Computed values

| formula | space group | case | functional | remark | transverse Lorentz-force magnetoresistance Δρ/ρ (mean over three axes, B × MFP = 100 T nm) [%] | transverse Lorentz-force magnetoresistance Δρ/ρ (mean over three axes, B × MFP = 1000 T nm) [%] | orbital magnetoresistance with field parallel to current (average of three axes, B times mean free path = 100 T nm) [%] | orbital magnetoresistance with field parallel to current (average of three axes, B times mean free path = 1000 T nm) [%] |
|---|---|---|---|---|---|---|---|---|
| HfOsSi | Ima2 | r2SCAN structure, axes c < a < b | HSE06 + Boltzmann transport with a constant mean free path | not checked against measurements | 1.8 | 39 | 0.46 | 10 |
| HfAu$_{3}$ | Pmmn | r2SCAN structure, axes a < c < b | r2SCAN + spin-orbit coupling + Boltzmann transport with a constant mean free path | not checked against measurements | 1.9 | 41 | 0.73 | 12 |
| LaIn$_{3}$ | Pm-3m | r2SCAN structure | HSE06 + Boltzmann transport with a constant mean free path | not checked against measurements | 2.0 | 42 | 1.5 | 25 |
| Sr$_{2}$Nb$_{5}$O$_{9}$ | P4/mmm | r2SCAN structure | HSE06 + Boltzmann transport with a constant mean free path | not checked against measurements | 0.63 | 50 | 0.004 | 0.090 |